Computed values

zinc oxide (0001)B [P6₃mc] covered by InGaO₃ (0001) [P6₃/mmc], coincidence cell 2 by r2SCAN+rVV10 with HSE06 band edges -> valence offset (film less substrate) -1.10 eV, conduction offset (film less substrate) -0.322 eV
Pmn21 Ag3AsS4(010) on I-42d CuInS2(101) by r2SCAN+rVV10 with HSE06 band edges -> valence offset (film less substrate) -0.159 eV, conduction offset (film less substrate) 0.241 eV
HgCdO₂ (100) [C2/m]/tin diselenide (0001) [P3̄m1] interface by r2SCAN+rVV10 -> work of separation 0.439 J/m², shortest distance across 3.01 Å, interface dipole -0.0323 eV
Ni₃Sn₄ (100) [C2/m] contact to NaRhO₂ (0001) [R3̄m] by r2SCAN+rVV10 with HSE06 band edges (remark: this method failed a lab check: a barrier's change between two metals on one substrate) -> electron barrier 1.82 eV, hole barrier 1.42 eV
I41/amd Sn(100) on Pnma BiCuS2(001) by r2SCAN+rVV10 (remark: this method failed a lab check: work of separation) -> work of separation 0.524 J/m²
Nb₀.₈Sc₀.₂O₂.₃/4H-SiC by r2SCAN with hybrid band edges (remark: a learned potential made the glass; this method failed a lab check: barrier for electrons) -> electron barrier -0.184 eV
R-3c Ga2O3(10-11) on P2/c ScNbO4(010), fit 2 by r2SCAN+rVV10 -> work of separation 1.31 J/m², shortest distance across 1.98 Å, interface dipole 0.737 eV
P4/mmm TiAl(101) on P42/mnm Bi2MgO6(101) by r2SCAN+rVV10 (remark: this method failed a lab check: work of separation) -> work of separation 7.88 J/m²